Computed values

Crystal  Symmetry  Case  Theory  Computed band gap [eV]
Nb7Cu  P4/mmm  -  r2SCAN+SOC  0.00
YGaSe3  P3m1  on the lattice of YInSe3  PBE0  1.43
In2GaAl3P6  P31m  -  r2SCANh  2.34
KZnAs  P63/mmc  -  HSE06  1.10